Computed values

SSb2Se2 (space group Pnma, No. 62), temperature: 900, bands: hse06, carriers: electrons, doping: 19 / strained cells' levels (r²SCAN, without spin-orbit coupling) / electrons' deformation potential 2.6 eV
Ag2CdGeTe4 (space group I-4, No. 82), temperature: 300, bands: hse06, carriers: electrons, doping: 19 / strained cells' levels (r²SCAN, without spin-orbit coupling) / electrons' deformation potential 4.9 eV
chalcopyrite As2BeSn, temperature: 600, bands: hse06, carriers: electrons, doping: 19 / strained cells' levels (r²SCAN, without spin-orbit coupling) / electrons' deformation potential 1.7 eV
In2GaAlSiTe4 (space group P-3m1) / strained cells' levels (r²SCAN, without spin-orbit coupling) / electrons' deformation potential 2.3 eV
PbSe4Sn3 (space group P2_1/m, No. 11), temperature: 900, bands: hse06, carriers: electrons, doping: 19 / strained cells' levels (r²SCAN, without spin-orbit coupling) / electrons' deformation potential 4.3 eV
CdTe2 (space group Pa-3, No. 205), temperature: 600, bands: hse06, carriers: electrons, doping: 19 / strained cells' levels (r²SCAN, without spin-orbit coupling) / electrons' deformation potential 1.8 eV
Co4Ge3Sb6Te3 (space group R-3), temperature: 300, bands: hse06, carriers: electrons, doping: 19 / strained cells' levels (r²SCAN, without spin-orbit coupling) / electrons' deformation potential 2.1 eV
diarsenic trisulfide (space group P6_3, No. 173), temperature: 600, bands: hse06, carriers: electrons, doping: 21 / strained cells' levels (r²SCAN, without spin-orbit coupling) / electrons' deformation potential 1.6 eV
Bi4Pb7Se2Te11 (space group C2/m, No. 12) / strained cells' levels (r²SCAN, without spin-orbit coupling) / electrons' deformation potential 3.1 eV
AuCuSiTe4Zn (space group I-4, No. 82) / strained cells' levels (r²SCAN, without spin-orbit coupling) / electrons' deformation potential 5.4 eV
HgTe6 (space group C2, No. 5), temperature: 300, bands: hse06, carriers: electrons, doping: 19 / strained cells' levels (r²SCAN, without spin-orbit coupling) / electrons' deformation potential 1.7 eV
zincospiroffite (O8Te3Zn2), temperature: 900, bands: hse06, carriers: electrons, doping: 19 / strained cells' levels (r²SCAN, without spin-orbit coupling) / electrons' deformation potential 1.6 eV
BaCu2GeSe4 (space group P3_121, No. 152) / strained cells' levels (r²SCAN, without spin-orbit coupling) / electrons' deformation potential 5.0 eV
platinum dinitride (space group Pa-3, No. 205), temperature: 600, bands: hse06, carriers: electrons, doping: 21 / strained cells' levels (r²SCAN, without spin-orbit coupling) / electrons' deformation potential 8.1 eV
α-trimagnesium diantimonide / strained cells' levels (r²SCAN, without spin-orbit coupling) / electrons' deformation potential 2.4 eV
PbSi2SrTe6Tl2 (space group P-31c, No. 163), temperature: 600, bands: hse06, carriers: electrons, doping: 19 / strained cells' levels (r²SCAN, without spin-orbit coupling) / electrons' deformation potential 0.4 eV
Cu3PSSe3 (space group Cm, No. 8) / strained cells' levels (r²SCAN, without spin-orbit coupling) / electrons' deformation potential 5.3 eV
BaCaSn (space group Pnma, No. 62), temperature: 600, bands: hse06, carriers: electrons, doping: 19 / strained cells' levels (r²SCAN, without spin-orbit coupling) / electrons' deformation potential 2.8 eV
Bi3LaSr3 (space group R3c, No. 161), temperature: 600, bands: hse06, carriers: electrons, doping: 19 / strained cells' levels (r²SCAN, without spin-orbit coupling) / electrons' deformation potential 2.4 eV
wurtzite gallium(III) phosphide, temperature: 900, bands: hse06, carriers: electrons, doping: 19 / strained cells' levels (r²SCAN, without spin-orbit coupling) / electrons' deformation potential 5.0 eV
Co4LaSb9Sn3 (space group R3, No. 146), temperature: 300, bands: hse06, carriers: electrons, doping: 19 / strained cells' levels (r²SCAN, without spin-orbit coupling) / electrons' deformation potential 1.6 eV
antimony(III) selenide (space group C2/m, No. 12), temperature: 600, bands: hse06, carriers: electrons, doping: 19 / strained cells' levels (r²SCAN, without spin-orbit coupling) / electrons' deformation potential 1.5 eV
CdCu2SiTe4 (space group I-4, No. 82), temperature: 600, bands: hse06, carriers: electrons, doping: 19 / strained cells' levels (r²SCAN, without spin-orbit coupling) / electrons' deformation potential 3.8 eV
LaOS (space group Cmce, No. 64) / strained cells' levels (r²SCAN, without spin-orbit coupling) / electrons' deformation potential 2.5 eV